Computed values

1. LaPtGe in I4$_{1}$md, tetragonal, (110) surface, 4.6 Å film: r²SCAN electronic DOS in a window of about ±0.2 eV centered on the Fermi energy 0.533 states/eV per atom
2. TiCu in P$\bar{6}$m2, hexagonal, (11$\bar{2}$0) surface, 5.4 Å film: GGA-PBEsol electronic DOS in a window of about ±0.2 eV centered on the Fermi energy 1.340 states/eV per atom
3. RhCoAl$_{2}$ in P4/mmm, tetragonal, (110) surface, 4.2 Å film: GGA-PBE electronic DOS in a window of about ±0.2 eV centered on the Fermi energy 0.980 states/eV per atom, spin polarization around the Fermi energy -41.88 %, maximum local spin moment 0.893 μB
4. Ni$_{3}$Sn$_{2}$Bi$_{2}$ in C2/m, monoclinic, (001) surface, 15.7 Å film: r²SCAN electronic DOS in a window of about ±0.2 eV centered on the Fermi energy 0.469 states/eV per atom
5. Fe$_{2}$O$_{3}$ in R$\bar{3}$c, rhombohedral, (0001) surface, 8.9 Å film: DFT-LDA electronic DOS in a window of about ±0.2 eV centered on the Fermi energy 1.111 states/eV per atom, spin polarization around the Fermi energy -41.90 %, maximum local spin moment 3.449 μB
6. SnHfGe$_{2}$ in R3m, rhombohedral, (11$\bar{2}$0) surface, 4.3 Å film: GGA-PBE (remark: doubtful: the cells may differ in a second way, such as a distortion that only some of them made, so their differences needn't come from the stated change) electronic DOS in a window of about ±0.2 eV centered on the Fermi energy 0.553 states/eV per atom
7. Fe$_{3}$Al, thin (110)-oriented layer, about 8 Å thick, with Ru for the outermost Fe: r²SCAN electronic DOS in a window of about ±0.2 eV centered on the Fermi energy 0.803 states/eV per atom, spin polarization around the Fermi energy -16.72 %, maximum local spin moment 2.756 μB
8. GeSiCSn in P3m1, trigonal: PBE+D3 electronic DOS in a window of about ±0.2 eV centered on the Fermi energy 0.053 states/eV per atom
9. ordered Hf$_{0.5}$Ti$_{0.5}$Si$_{2}$ in F222, orthorhombic, (110) surface, 4.3 Å film: RPBE electronic DOS in a window of about ±0.2 eV centered on the Fermi energy 0.450 states/eV per atom
10. PtCu5 in C2/m, (100) surface, 10.5 Å film: AM05 electronic DOS in a window of about ±0.2 eV centered on the Fermi energy 0.364 states/eV per atom
11. hcp Ru in P6$_{3}$/mmc, hexagonal, (0001) surface, 8.5 Å film: WC electronic DOS in a window of about ±0.2 eV centered on the Fermi energy 1.200 states/eV per atom
12. Au$_{3}$Cu in P4/mmm, tetragonal, (110) surface, 4.1 Å film: rev-vdW-DF2 electronic DOS in a window of about ±0.2 eV centered on the Fermi energy 0.366 states/eV per atom